formula & symmetry & case & method & surface energy [J/m2] & lab value \\
\hline
(001)-oriented Y2VO5 surface & #15 & YO-terminated, with O beneath & r²SCAN+U & 1.18 & - \\
(100)-oriented Li2EuGeS4 surface & #121 & terminated by 2 S, with Li2EuGe beneath & DFT-r2SCAN & 0.50 & - \\
(20-1)-oriented Sb2AsSe2 surface & #12 & Sb-terminated, with SbAsSe beneath & r²SCAN+rVV10 & 0.27 & - \\
(110)-oriented KBi2CuS4 surface & #36 & S-terminated, with Bi beneath & DFT-r2SCAN & 0.33 & - \\
(010)-oriented Cd3ZnO4 surface & #31 & O-terminated, with CdZnO beneath & DFT-r2SCAN & 0.95 & - \\
Ta & P-421m & (001) surface, ending in half a plane of Ta over 11 Ta & DFT-r2SCAN & 2.76 & Ta (Im-3m): mean surface energy 2.5 J/m² (solid at melting point) \\
(10-1)-oriented KMnHP3O10 surface & #15 & terminated by O (out of PO), with P (out of PO) and 2 O beneath & r²SCAN+U & 0.37 & - \\
(110)-oriented double perovskite Ba2MgMoO6 surface & - & terminated by 2 O, with Ba2MgMoO2 beneath & DFT-r2SCAN & 1.11 & - \\